First-principles data

| Crystal | Symmetry | System | Method | Remark | Result |
|---|---|---|---|---|---|
| adsorbed SiCl4 → adsorbed SiCl3 + adsorbed Cl on Co/Si-terminated CoSi(100) bearing 1.3 iPr-amd ligands per nm² | - | 1.56 nm² cell, iPr-amd: N,N'-diisopropylacetamidinate | harmonic transition-state theory on rev-vdW-DF2 | this method missed its lab check on clean surfaces' barriers; any barrier to entering the layer is left out; DFT didn't follow the whole path; may be too fast, as any rise to the separated fragments isn't counted | log10 of the reaction probability per collision from the gas (300 °C, if the layer doesn't block it) -4.1 |
| Au | Fm-3m, no. 225 | substrate-free layer, 0.71 nm thick, parallel to the (111) plane, thickness: 3 atomic layers, adsorbate: F (ordered, top side only), coverage: 6.8 atoms/nm² | r2SCAN meta-GGA | - | height of F above the film's highest atom 1.56 Å; shortest distance from adsorbed F to Au 2.21 Å |